{"compound": "KAc(SeO3)2", "space_group": "R-3", "method": "DFT (r2SCAN)", "electron mass (in the ab plane) [m_e]": 1.5, "electron mass (along c) [m_e]": 5.6}
{"compound": "C8H5CuN7O2", "space_group": "P-1", "method": "r2SCAN+rVV10", "electrons per atom (filled shells, Cu 3d)": 9.3, "band centre from the valence band top (filled shells, Cu 3d) [eV]": -2.09, "electrons per atom (filled shells, C 2p)": 2.6, "band centre from the valence band top (filled shells, C 2p) [eV]": -5.44, "electrons per atom (filled shells, O 2p)": 4.7, "band centre from the valence band top (filled shells, O 2p) [eV]": -4.19}